Calculated properties

amorphous In-Zn-O with In:Zn = 2:1, O atom (bonded to 2 In and 2 Zn; 3.12 Å from the defect) at an O vacancy holding one H (charge -1; as H on metal; the missing O was bonded to 3 In; nearest metals In at 1.8 Å, In at 2.0 Å, In at 3.0 Å, In at 3.5 Å and Zn at 3.5 Å) / HSE06 on r2SCAN geometries (remark: such values missed their lab check; a learned potential made the glass; it may ionize in a larger cell; metals trap two of the electrons, and in HSE06 such forms are almost never as stable as charge +1; includes a lasting rearrangement of the glass) / ¹⁷O quadrupole coupling constant (C_Q) 2.31 MHz
amorphous In-Ga-Zn oxide (In:Ga:Zn = 2:3:1), O atom (neighbours Ga at 1.84 Å (which has 4 O), Ga at 1.95 Å (4 O), In at 2.12 Å (6 O); 2.35 Å from the defect) at interstitial H (charge -1; as H on metal; nearest metals Zn at 1.6 Å, Ga at 1.7 Å, Ga at 3.2 Å, Ga at 3.5 Å and Zn at 3.6 Å) / DFT (r2SCAN) (remark: such values missed their lab check; a learned potential made the glass; usually not the lowest form at this charge) / ¹⁷O quadrupole coupling constant (C_Q) 6.08 MHz / EFG tensor asymmetry 0.47